Al in Fm-3m, decohesion at a (111) layer of cadmium atoms substituting for aluminum, 3.63 Cd per nm² or 1 per 4 primitive cells of the plane, neutral cell, cut between atomic planes 2.30 Å apart
functional: RPBE on rescaled r2SCAN geometries
remark: the same calculation in r2SCAN missed its lab check
segregation energy per Cd atom from the bulk to the relaxed fracture surface (negative for an embrittler): -0.71 eV
relaxed (W_sep − W_sep,pure)/W_sep,pure: -26.4 %